{"compound": "hexagonal Mg3Zr4 intermetallic", "space_group": "P6_3/m", "method": "GGA-PBEsol", "remark": "without LO-TO splitting", "highest optical phonon frequency at Γ [1/cm]": 274}
{"compound": "orthorhombic Au4Ag3 intermetallic", "space_group": "Immm", "method": "EAM (force field)", "remark": "without LO-TO splitting", "highest optical phonon frequency at Γ [1/cm]": 159}